Calculated properties

1. threefold-coordinated Si atom with one dangling bond and three Si neighbours, near the interface between HfSiO4 and Si(001), 0.5 Å into the Si from interface 2, the lower (001) face of Si against HfSiO4, total charge 0, reaction: Si• + HCl → Si-Cl + H: r2SCAN + harmonic transition-state theory (remark: one path at one site in one model; a route with other bond changes is lower; the released atom ends up bonded, not free; only H's modes are counted; no tunnelling; not checked against measurements) KIE (kH/kD) of the forward reaction at 125 °C 2.9, KIE (kH/kD) of the forward reaction at 400 °C 2.0, reverse-rate isotope ratio, H over D, at T = 125 °C 3.3, reverse-rate isotope ratio, H over D, at T = 400 °C 2.1
2. intact Hf–O bond close to the interface between amorphous HfO2 and the amorphous SiO2 beneath it (model 2), 0.9 Å into the amorphous HfO2 from interface 1, total charge 0, reaction: among the atoms of Hf-O + H2, a step that breaks Hf-O and H-H and forms Hf-O, Hf-H, Hf-O and O-H: r2SCAN + harmonic transition-state theory (remark: one path at one site in one model; a more direct path may be much lower; may include a change elsewhere in the stack; only H's modes are counted; no tunnelling; not checked against measurements) KIE (kH/kD) of the forward reaction at 125 °C 1.3, KIE (kH/kD) of the forward reaction at 400 °C 1.5